| Formula | Space group | experiment | Theory | Calculated bandgap [eV] |
|---|---|---|---|---|
| Ag₂HgSnSe₂S₂ | Pc | - | HSE06 | 1.00 |
| SrAu₂GeSe₄ | I222 | - | HSE06 | 1.14 |
| Bi₂Se₂S | R-3m | - | HSE06 | 0.66 |
| LN-type ZnSnO₃ | - | band gap = 3.4 eV | DD-RSH-CAM with spin-orbit coupling | 4.37 |
| Bi₈MoSb₃S₁₆Br₄ | P-1 | - | HSE06 | 0.84 |
| MgVO₂ | R-3m | - | HSE06 | 3.18 |
| Li₂Pd₂H | P4/mmm | - | PBEsol | 0.00 |
| Cu₂SnSe₂S | Cmc2₁ | - | HSE06 | 0.44 |